With r2SCAN+rVV10, we obtain for NpNaI6 (R-3) an electron effective mass in the ab plane of 2.7 mₑ and an electron mass parallel to the c-axis of 11 mₑ.